First-principles data

With ωB97X-D3(BJ), we obtain for the transition state of the gas-phase ligand exchange Ni(CH2CHCH2)Cp + SiF4 → NiCpF + SiF3CH2CHCH2 (triplet pathway, step 1 of 2) a nickel–carbon distance for the bond that the reaction cleaves of 2.01 angstrom, a Mayer bond order (MBO) of the Ni–C bond cleaved during the reaction of 0.95, a silicon–fluorine distance for the bond that the reaction cleaves of 1.61 angstrom, a Mayer bond order (MBO) of the Si–F bond cleaved during the reaction of 1.00, a distance between the Ni and F atoms that become bonded in the reaction of 2.35 angstrom and a Ni-F Mayer bond order (bond formed by the reaction) of 0.11. Calculations on the gas-phase ligand exchange Ni(CH2CHCH2)Cp + Al(N(CH3)2)3 → Ni(N(CH3)2)Cp + Al(CH2CHCH2)(N(CH3)2)2 with ωB97X-D3(BJ) yield a Ni–C interatomic distance for the bond that reacts in the first reactant of 1.94 angstrom, a Mayer bond order of the first reactant's reacting nickel–carbon bond of 1.96, a first reactant's Hirshfeld charge on nickel of 0.10 e, a bond distance d(Al–N) (reactant 2, reacting bond) of 1.78 angstrom, an Al–N Mayer bond order in the second reactant (reacting bond) of 1.11 and a charge on the aluminum centre in the second reactant by Hirshfeld partitioning of 0.58 e.